Simulation summary

Formula; Case; Method; Si-O Wiberg bond order (bond to the leaving group); IAO partial charge of the central Si [e]; Leaving O atom charge (IAO) [e]; Wiberg bond index (WBI) for the new Si-F bond
first intermediate in the aqueous cleavage of the Si-O bond of Si(CH3)(OH)2-OH (a cluster model of a low-k organosilicate) by HF with H3O⁺; "3 further explicit waters, etchant at 1 mol/L, its parts already together, associative path; at this point: adduct"; ωB97M-V/SMD//B3LYP-D4; 0.73; 1.84; -0.92; 0.51